Computed values

Pd3 Ti2 [Cmcm, orthorhombic], (1 0 0) face, terminated by Pd over Ti by DFT (r2SCAN) -> Δz of surface Pd (positive away from the slab center) 0.05 Å
Ir2 La1 Nb1 Ti1 [I$\bar{4}$m2, tetragonal], (0 0 1) face, terminated by a half layer of La over Ir by DFT (r2SCAN) -> Δz of surface La (positive away from the slab center) -0.22 Å
Bi1 Ga1 Pt2 Ti2 [I$\bar{4}$2d, tetragonal], (1 0 1) face, terminated by a half layer of Pt over TiBi by DFT (r2SCAN) -> Δz of surface Pt (positive away from the slab center) -0.34 Å
C$_{6}$H$_{8}$CdN$_{10}$O$_{4}$ [C2/c, monoclinic], (1 1 0) face, terminated by H over N by r²SCAN+rVV10 -> Δz of surface H (positive away from the slab center) 0.18 Å